Simulation summary

Within DFT (PBE), PdNiSi2 [Pmc21] is found to have a density of states within about 0.4 eV of the Fermi energy of 0.272 states/eV per atom.

Within PBE+D3, an ordered Mg0.5Hg0.25Zn0.25O(010) slab [Amm2] (15.9 Å film) is found to have a calculated band-gap energy of 0.5 eV.